Calculated properties

* Au3Ag12Cu in P4/mmm, #123, Pd(Au) center (site 1 of 2), 1/6 substitution: DFT (r2SCAN) unit-cell parameter a 4.092 angstrom, c-axis lattice parameter 16.14 angstrom, mean dopant–neighbour distance over the 12 closest atoms 2.881 angstrom, relative change in mean atomic volume -0.613 %